When K4AgAuP2 (C2/m) (ordered C2/m structure with 33% unlike-atom pairs) is calculated with r2SCAN (remark: doubtful: it includes the strain energy of another functional's geometry), the energy per atom referenced to the C2/m-ordered phase with 100% unlike pairs is 1.385 meV per atom.